- monoclinic CuTe2Cl (P21/c), atomically thin sheet, 2 layers: LDA E_vac − E_VBM 5.3 eV
- orthorhombic VW2NbS8 (Pmm2), arsenic atom occupying a sulfur lattice site (next to 2 Nb and 1 W), 12.5% As: revTPSS total magnetic moment per cell 0.013 μ_B
- orthorhombic PdSe2 (Pbca), neutral antisite selenium on the palladium sublattice, 24-atom cell: rVV10 (remark: doubtful: the average over energy may be far from the value at the Fermi level itself, and can even change the other way) N(E) within ~0.4 eV of EF 0.563 states/eV per atom
- Co3PdSi4 (R3): PBEsol lattice constant a 6.324 Å, length of lattice vector c 7.874 Å, volumetric mass density 7.224 g cm⁻³, mean NN distance 2.331 Å, mean interatomic distance between palladium and its 13 nearest neighbouring atoms 2.596 Å
- hexagonal HfTaN2 (P-6m2): PBE N(E) within ~0.2 eV of EF 0.332 states/eV per atom, ⟨vF⟩ 4.838 10⁵ m/s
- (11-20)-oriented rhombohedral ordered Ba0.5Ca0.5F2 surface (R-3m), 8.4 Å film: HSE06@PBE CBM depth below vacuum 0.8 eV
- trigonal TiO2 (P3221): WC computed band gap Eg 3.4 eV [measured: TiO2 (phase not stated): band gap = 3.2 eV (pure)]
- (010)-oriented monoclinic ordered NiP0.5As0.5 surface (C2/m), 7.0 Å film: PBEsol work function 4.9 eV
- Al2SeS, Cd substituting for Al (next to 1 Al and 3 S) in a sheet, 7.14% Cd: RPBE (remark: doubtful) E_vac − E_VBM 5.8 eV
- rhombohedral ScAlO3 (R3c): PBE hole effective mass (harmonic mean over directions) 1.090 m_e
- FeAl2F9 (P-3m1): HSE03 maximum local spin moment 4.398 μ_B
- cubic BaZrO3 (Pm-3m): PBE computed band gap Eg 3.2 eV [measured: band gap = 5.3 eV (cubic perovskite)]
- tetragonal WGeSi (I4mm), tin atom occupying a germanium lattice site, 1 in 9: PET-OMat-S (machine-learned potential) substitution energy 1.2 eV
- tetragonal WO3 (P4/ncc), nitrogen atom occupying an oxygen lattice site (next to 1 W), 8.33% N: r2SCANh computed HOMO-LUMO energy gap ΔEHL 0.000 eV, total magnetic moment per cell 1 μ_B, maximum local spin moment 0.546 μ_B
- trigonal ordered WS1.75Te0.25 (P3m1), neutral tungsten-site vacancy (site 3 of 4), 36-atom cell, from the pure elements: optB88-vdW (remark: doubtful: it includes the strain energy of another functional's geometry) ΔEf 5.6 eV
- Na3VO4 (I-42m), (100) surface, 7.5 Å film: r²SCAN surface energy 0.9 J m⁻²